When TiVGe (P4/nmm) is calculated with r2SCAN meta-GGA, the theoretical energy band gap is 0.00 eV.
We ran r2SCAN+rVV10 on tetragonal Ba2BiSbI2 (P-4m2, No. 115) and found that its principal EFG component Vzz at Bi is -144.61 10²¹ V/m², its asymmetry parameter of the electric field gradient at the bismuth site is 0.00 and its highest Bi-209 NQR transition frequency is 245.9 MHz.